Computed values

Within rev-vdW-DF2, the step from cyclo[C(CH2)CHCHCHCHCH]* and O* (initial state) to cyclo[C(CH)CHCHCHCHCH]* and OH* (final state) on the Mo(110) facet (remark: not checked against measurements) is found to have an energy change of the surface reaction, each species adsorbed on its own of 0.99 eV. Within LDA, Sr-site-substituted SrZrO3 in the perovskite structure (4 Ca per 8 f.u.) (one quasi-random cell, stress-free, space group Pm, pseudocubic axes a ≤ b ≤ c) (remark: not checked against measurements; the perovskite cell's tilts and polarity may come from its cation order) is found to have an average cation–anion–cation bond angle between linked octahedra of 148.8 deg and a max(abs(α − 90°), abs(β − 90°), abs(γ − 90°)) of 1.3 deg. an adlayer of SiCl on the Si-terminated (10-12) surface of TaSi2 (1.53 nm² cell) was studied in rev-vdW-DF2 (remark: the surface itself rearranges), where its electron work function at a surface coverage of 11.1 nm⁻² equals 5.41 eV and its mean Bader charge per adsorbate at 11.1 per nm² equals -0.12 e. FeSi-type RhGe (r2SCAN structure) was studied in r2SCAN+SOC, where its ρλ at constant λ equals 63.2 ×10⁻¹⁶ Ω m². Substitutional antimony on the silicon site in alpha-quartz SiO2 (net spin 1 μB at charge 0 and 0 μB at charge -1, in a metastable form at charge 0) was studied in r2SCAN (remark: such values missed their lab check), where its emission linewidth at 0 K for electron capture by the 0 charge state equals 0.60 eV and its spectral width of the emission at T = 0 K (h⁺ capture, initial q = -1) equals 0.58 eV. Within detailed balance with unit sticking on r2SCAN+rVV10//rev-vdW-DF2, W(110) with adsorbed SiBr(CH3)3 (remark: the same calculation in rev-vdW-DF2 missed its lab check on binding energies) is found to have a lg(k_des/s⁻¹) at T = 200 °C of 7.1, a lg(k_des/s⁻¹) at T = 300 °C of 8.6 and a lg(k_des/s⁻¹) at T = 400 °C of 9.6. Within r2SCAN with a full core hole, an O atom (neighbours Ga at 1.85 Å (which has 4 O), Ga at 1.89 Å (4 O), Ga at 1.96 Å (5 O)) in amorphous phase of In-Ga-Zn-O with 1:3:2 cation stoichiometry (defect-free, quenched sample 4, 1 eV broadening, energy scale calibrated to ZnO's measured peak) (remark: such values missed their lab check; a learned potential made the glass) is found to have a X-ray absorption onset E_onset at the O K edge (0.25 Mb criterion) of 533.02 eV, a center of gravity of the O K-edge absorption from 528 to 548 eV of 538.77 eV, an energy position of peak 1 of 2 in the O K-edge X-ray absorption near-edge structure of 535.4 eV and an O K-edge NEXAFS peak energy (2nd peak out of 2) of 537.3 eV. An In atom (bonded to 5 O at 2.10 to 2.27 Å) in low-density non-crystalline InGaZnO4 (mass density 5.53 g/cm³) (defect-free, quenched sample 4) was studied in HSE06 on r2SCAN geometries (remark: such values missed their lab check, which had only other elements; a learned potential made the glass), where its ¹¹⁵In nuclear quadrupole coupling constant (C_Q) equals 271 MHz. Within B2GP-PLYP-D3(BJ)//ωB97X-D3(BJ), Zn⁺ production in the gas phase through e⁻ + ZnH → Zn⁺ + H + 2e⁻ (remark: not checked against measurements) is found to have a minimum energy thermochemically required for the reaction at 0 K of 10.10 eV. Within r2SCAN+rVV10, HfCl4 adsorbed on a full inhibitor layer of bis(dimethylamino)dimethylsilane (bound by SiMe2(NMe2)2 + H* → SiC4H12N* + C2H7N; 2.3 per nm²), less one molecule per cell, on hydroxylated m-ZrO2(-111) with 4.5 bridging OH/nm² (1.33 nm² cell) (remark: not checked against measurements; includes a rearrangement of the surface) is found to have an E_ads of the molecule (negative = bound) of -3.29 eV. Within optB88-vdW//rev-vdW-DF2, the reaction Ti(CH2)* → Ti* + CH2* on Si-terminated C49-TiSi2(021) (axes a < c < b) (remark: this method puts whole depositions too far uphill) is found to have an energy change of the surface reaction, each species adsorbed on its own of -0.06 eV. Within PBE0-D3(BJ)//ωB97X-D3(BJ), the gas-phase protolysis MoO2Cl2 + (CH3)3CNH2 → MoO2((CH3)3CNH)Cl + HCl (remark: the same calculation in ωB97M-V missed its lab check on activation energies) is found to have a ΔH‡ (298 K, singlet path, vs. separated reactants) of 26.0 kJ/mol.